With HSE06+SOC, we obtain for mobile electrons in β-Si$_3$N$_4$ a S (300 K, doping 1e+18 cm⁻³) of -454 μV/K, a S (300 K, doping 1e+19 cm⁻³) of -260 μV/K, a S (300 K, doping 1e+20 cm⁻³) of -100 μV/K and a S (300 K, doping 1e+21 cm⁻³) of -65 μV/K.